Computed values

## W2Tc6ZnSi15 (I4mm)
r2SCAN results
volume: 13.1 Å³ per atom